r2SCAN gives an O atom (bonded to 2 In and 1 Ga; to 2 In and 1 Zn without the defect; 2.35 Å from the defect) at an O vacancy holding one H (charge +1; as H on metal; the missing O was bonded to 2 In and 1 Ga; nearest metals Ga at 1.9 Å, In at 2.4 Å, In at 2.9 Å, Zn at 3.3 Å and Zn at 4.0 Å) in InGaZnO₄ in a low-density amorphous state at 4.75 g/cm³ (remark: such values missed their lab check; a learned potential made the glass) a nuclear quadrupole coupling constant C_Q of ¹⁷O of 5.79 MHz and a η (EFG) of 0.40.